{"formula": "Ba2 Ga1", "sg": "No. 139", "xc": "PBEsol", "cell volume per atom [A^3/atom]": 40.2}